Calculated properties

Calculations on single Al atom on freestanding monolayer h-BN with a divacancy (adsorption geometry, 70-atom sheet under periodic boundary conditions) with HSE06+rVV10 on r²SCAN+rVV10 geometries yield a highest filled level relative to the vacuum (on the atom's side) of -4.76 eV and a lowest empty level relative to the vacuum (on the atom's side) of -2.56 eV.
With HSE06+rVV10 on r²SCAN+rVV10 geometries, we obtain for lone aluminum adatom on suspended monolayer 1H-MoSe₂ with one Mo vacancy and its entire first Se coordination shell of six atoms also vacant (adsorption geometry, 74-atom sheet under periodic boundary conditions) a highest filled level relative to the vacuum (on the atom's side) of -5.72 eV and a lowest empty level relative to the vacuum (on the atom's side) of -5.03 eV.
With HSE06+rVV10 on r²SCAN+rVV10 geometries, we obtain for one W atom on free-standing monolayer h-BN with a V_B + 3 O complex (single B vacancy, 3 rim atoms replaced by O) (adsorption geometry, 71-atom sheet under periodic boundary conditions) a highest filled level relative to the vacuum (on the atom's side) of -4.21 eV and a lowest empty level relative to the vacuum (on the atom's side) of -2.08 eV.
Calculations on free-standing monolayer h-BN with a six-atom hole (one ring) whose 6 rim atoms each carry one H (72 atoms per periodic cell of the layer) with HSE06+rVV10 on r²SCAN+rVV10 geometries yield a highest filled level relative to the vacuum of -6.64 eV and a lowest empty level relative to the vacuum of -1.07 eV.
Calculations on one chromium atom on an unsupported GaSe monolayer with one selenium vacancy on the upper side (deposited from above, final relaxed position, 63 atoms in the periodic sheet) with r²SCAN+rVV10 yield a highest filled level relative to the vacuum (on the atom's side) of -5.10 eV and a lowest empty level relative to the vacuum (on the atom's side) of -4.03 eV.
With HSE06+rVV10 on r²SCAN+rVV10 geometries, we obtain for one Pt atom on free-standing monolayer h-BN with a single B vacancy, at 2% biaxial tension (adsorption geometry, 71-atom sheet under periodic boundary conditions) a highest filled level relative to the vacuum (on the atom's side) of -5.02 eV and a lowest empty level relative to the vacuum (on the atom's side) of -3.47 eV.
Calculations on Ru adatom on free-standing h-BN monolayer containing a four-atom nanopore (one N and its three nearest neighbours) with one H attached to each of its 6 rim atoms (adsorption geometry, 74-atom sheet under periodic boundary conditions) with r²SCAN+rVV10 yield a highest filled level relative to the vacuum (on the atom's side) of -4.07 eV and a lowest empty level relative to the vacuum (on the atom's side) of -2.74 eV.
Calculations on one Ag atom on free-standing pristine monolayer 1H-WSe₂, at 2% biaxial tension (adsorption geometry, 81-atom sheet under periodic boundary conditions) with HSE06+rVV10 on r²SCAN+rVV10 geometries yield a highest filled level relative to the vacuum (on the atom's side) of -4.32 eV and a lowest empty level relative to the vacuum (on the atom's side) of -3.80 eV.